- BaSrPCl [R3m]: PBEsol calculated energy band gap 1.2 eV